DFT results

formula & space group & case & method & remark & result \\
\hline
K2SCl4Br2 & I4/mmm & - & DFT-r2SCAN & - & direction-averaged hole mass mh (harmonic mean) 1.349 m0 \\
C2H6O2 & P212121 & - & rVV10 & - & direction-averaged hole mass mh (harmonic mean) 4.403 m0 \\
MoCl6 & P-31m & at 0.5 GPa & r²SCAN+D3(BJ) & doubtful & direction-averaged hole mass mh (harmonic mean) 1.724 m0 \\
scotlandite (PbSO₃) & - & +3.6% shear, axes [010] and [100] & DFT-r2SCAN & - & direction-averaged hole mass mh (harmonic mean) 2.245 m0; energy relative to the unstrained structure 1.635 meV/atom; tangential stress 1.015 GPa \\
Sr2Cu2Cr2TeS5 & Pm & - & SCAN+rVV10 & doubtful & direction-averaged hole mass mh (harmonic mean) 1.072 m0 \\
Cu2InAlO4 & P2/m & -0.5% biaxial strain in the (100) plane & PBEsol+U & doubtful & direction-averaged hole mass mh (harmonic mean) 1.287 m0 \\
NOIF₄ & I4cm, tetragonal & under 1 GPa & r²SCAN+D3(BJ) & doubtful & direction-averaged hole mass mh (harmonic mean) 7.891 m0 \\
W3S2Se2Te2 & P3m1 & - & TASK & - & direction-averaged hole mass mh (harmonic mean) 1.099 m0 \\
β-cristobalite SiO₂ & I-42d, tetragonal & -2.4% (100) biaxial strain & optB88-vdW & - & direction-averaged hole mass mh (harmonic mean) 3.571 m0 \\
SeS & P1, triclinic & +3% (001) biaxial strain, out-of-plane dimension fixed & GLLB-SC & doubtful & direction-averaged hole mass mh (harmonic mean) 1.040 m0 \\
Cu2GaAlO4 & P-3m1 & +1.6% biaxial strain in the (0001) plane, other dimensions held & DFT-r2SCAN & doubtful: two programs disagree under PBEsol & direction-averaged hole mass mh (harmonic mean) 3.987 m0 \\
K₂TaNbO₆ (potassium tantalum niobium oxide) & Cm, monoclinic & -1% uniaxial strain parallel to [001] & TASK & doubtful & direction-averaged hole mass mh (harmonic mean) 1.575 m0 \\
InGa₅P₆ (indium gallium phosphide) & Pmm2, orthorhombic & +0.75% shear, axes [100] and [010] & DFT-PBEsol & - & direction-averaged hole mass mh (harmonic mean) 0.229 m0; energy relative to the unstrained structure 0.128 meV/atom; tangential stress 0.253 GPa \\
SbGaCl₆ & C2, monoclinic & - & DFT-PBEsol & - & direction-averaged hole mass mh (harmonic mean) 2.640 m0 \\
Li₂Ba₂AsBi & P-6m2, hexagonal & - & DFT-PBEsol & - & direction-averaged hole mass mh (harmonic mean) 0.225 m0; isotropic shear modulus μ (Hill approximation) 24.99 GPa; Young's modulus (Voigt–Reuss–Hill average) 60.19 GPa; single-crystal elastic constant C11 72.09 GPa; single-crystal elastic constant C12 16.36 GPa \\
GaTaO4 & Immm & - & DFT-r2SCAN & - & direction-averaged hole mass mh (harmonic mean) 2.260 m0; configurational energy (Cmmm ordering taken as zero) 31.45 meV/atom \\
CaOF & C2/m, monoclinic & - & DFT-PBEsol & doubtful & direction-averaged hole mass mh (harmonic mean) 7.683 m0 \\
Sc2SSeTe & Pm & - & r²SCAN+D3(BJ) & - & direction-averaged hole mass mh (harmonic mean) 0.394 m0 \\
CO₂ phase I & - & uniaxial strain ∥ [110]: +3%, transverse dimensions constant & DFT (LDA) & - & direction-averaged hole mass mh (harmonic mean) 5.385 m0 \\
K₂ZnCl₂Br₂ & I4/mmm, tetragonal & - & SCAN & doubtful & direction-averaged hole mass mh (harmonic mean) 1.740 m0 \\
RbMg₄Sb₃ (rubidium magnesium antimonide) & P4/mmm, tetragonal & - & DFT (LDA) & - & direction-averaged hole mass mh (harmonic mean) 0.327 m0 \\
CsBrCl₂ & P6₃/mmc, hexagonal & +3% (0001) biaxial strain, out-of-plane dimension fixed & GLLB-SC & doubtful & direction-averaged hole mass mh (harmonic mean) 3.214 m0 \\
Na₂PtS₂ (sodium platinum sulfide) & Immm, orthorhombic & +1.6% uniaxial strain parallel to [010] & DFT-PBEsol & - & direction-averaged hole mass mh (harmonic mean) 1.099 m0; energy relative to the unstrained structure 0.924 meV/atom; applied uniaxial stress (σ > 0 for tension) 1.084 GPa \\
SnHf₂SSe₅ & Cm, monoclinic & - & rev-vdW-DF2 & doubtful: the gap is so narrow that the bands may be inverted & direction-averaged hole mass mh (harmonic mean) 0.443 m0 \\